Calculated properties

When CaZnPtGe2 (space group I-4m2) is calculated with r2SCAN meta-GGA, the cell volume per atom is 18.6 Å3/atom.
We ran r2SCAN meta-GGA on the (110) surface of Ni3ZnAl2 (space group P4/mmm, tetragonal) (4.1 Å film) and found that its DOS within ~0.2 eV of E_F is 0.620 states/eV per atom.
When the (10-11) surface of La2CuAl6Si4 (space group R-3m, rhombohedral) (10.8 Å film) is calculated with r2SCAN meta-GGA, the avg. NN distance r_NN is 2.552 Å, the slab thickness between the outermost nuclei is 9.954 Å and the closest atom–atom distance is 2.392 Å.
We ran HSE06 hybrid DFT on the (001) surface of TlFeBr3 (space group Pnma, orthorhombic) (15.1 Å film) and found that its ionization potential (IP) is 6.54 eV.
When the (110) surface of Pt4Pd4Bi (space group I4/mmm) (12.0 Å film) is calculated with r2SCAN+SOC (remark: doubtful: it includes the strain energy of another functional's geometry), the surface formation energy is 1.96 J/m^2.
We ran GGA-PBEsol on a bromine-for-sulfur substitution (Br(S)) (site 2 of 3) in wurtzite-stannite Cu2CdSiS4 (1 in 16) and found that its total spin magnetic moment of the cell is 0.926 Bohr magnetons and its maximum spin magnetic moment on a single atom is 0.219 Bohr magnetons.
When a tellurium-for-arsenic substitution (Te(As)) (next to 4 In) in ordered In0.875Ga0.125As (space group I-4m2, tetragonal) (1 in 16) is calculated with PET-MAD-S 1.6 (machine-learned potential), the substitution energy E_sub is -0.21 eV.
We ran GGA-PBEsol on the (101) surface of Na2PdH4 (space group I4/mmm, tetragonal) (12.3 Å film) and found that its ionization potential (IP) is 5.02 eV.
We ran PBEsol+DMFT on a nitrogen-for-carbon substitution (N(C)) in Mn2ZnC (space group P63/mmc, hexagonal) (25% N) and found that its max. long-lived d moment (PM state) is 2.132 Bohr magnetons and its maximum equal-time d-shell moment is 2.753 Bohr magnetons.
When the (10-11) surface of V7W6 (space group R-3m, rhombohedral) (12.6 Å film) is calculated with r2SCAN meta-GGA, the DOS within ~0.2 eV of E_F is 0.928 states/eV per atom.
We ran GGA-PBEsol on ScHfZnIn (space group P4mm, tetragonal) and found that its DOS within ~0.2 eV of E_F is 0.726 states/eV per atom, its average v_F is 2.470 10⁵ m/s, its VRH shear modulus G is 38.45 GPa, its Young's modulus (Voigt–Reuss–Hill average) is 101.8 GPa, its C11 is 136.7 GPa and its C12 is 60.29 GPa.
We ran GGA-PBEsol on a zinc-for-silicon substitution (Zn(Si)) in ε-FeSi-type NiSi (1 in 16) and found that its substitution energy E_sub is -0.58 eV.
We ran PET-OMat-S (machine-learned potential) on a zirconium-for-aluminum substitution (Zr(Al)) in AlN (space group F-43m, cubic) (1 in 27) and found that its substitution energy E_sub is 0.73 eV.
When Ti5Ru4Ga (space group P4/mmm, tetragonal) is calculated with GGA-PBEsol, the DOS within ~0.4 eV of E_F is 0.587 states/eV per atom.
When the (101) surface of ZrCo2Ni4 (space group I4/mmm) (3.7 Å film) is calculated with AM05, the net magnetic moment μ is 0.60 Bohr magnetons per atom.
When the (100) surface of BeOsSi (space group I4mm, tetragonal) (8.9 Å film) is calculated with r2SCAN meta-GGA, the avg. NN distance r_NN is 2.361 Å, the slab thickness between the outermost nuclei is 7.331 Å and the closest atom–atom distance is 2.264 Å.
When a neutral zirconium-site vacancy (V(Zr)) (15-fold site) in Zr5GaSn2 (space group C2/c, monoclinic) (32-atom cell) is calculated with r2SCAN+SOC, the DOS within ~0.4 eV of E_F is 0.851 states/eV per atom.
We ran vdW-DF2 on a neutral indium-site vacancy (V(In)) (site 2 of 4) in In4Al2P5As (space group Cm, monoclinic) (48-atom cell) (remark: doubtful: the moment doesn't fit the electron count, so bands are partly filled on this k-mesh) and found that its total spin magnetic moment of the cell is 2.859 Bohr magnetons and its maximum spin magnetic moment on a single atom is 0.289 Bohr magnetons.
We ran optB88-vdW on a phosphorus-for-nitrogen substitution (P(N)) (next to 3 Ti and 3 Zr) in ordered Zr0.5Ti0.5VN2 (space group R-3m, rhombohedral) (12.5% P) and found that its DOS within ~0.4 eV of E_F is 0.652 states/eV per atom.
We ran MACE-MPA-0 (machine-learned potential) on ordered Ba0.25Sr0.75CuO2 (space group Cm, monoclinic) and found that its bulk modulus B is 83 GPa.
We ran GAM on the (11-20) surface of Ba2Ga3Si (space group P-6m2, hexagonal) (4.3 Å film) and found that its DOS within ~0.2 eV of E_F is 0.793 states/eV per atom.
When a neutral nickel-site vacancy (V(Ni)) in Ni2Al9 (space group P21/c, monoclinic) (44-atom cell, Al-rich) is calculated with HSE06 hybrid DFT (remark: doubtful: it includes the strain energy of another functional's geometry), the ΔE_f is 0.62 eV.
We ran r2SCAN+D3(BJ) on VTaCSe2 (space group P3m1, trigonal) and found that its ΔH_f is -0.83 eV/atom.
When Ga4B2As3Sb3 (space group P3m1, trigonal) is calculated with vdW-DF-cx (remark: doubtful: it includes the strain energy of another functional's geometry), the ΔH_f is 0.17 eV/atom.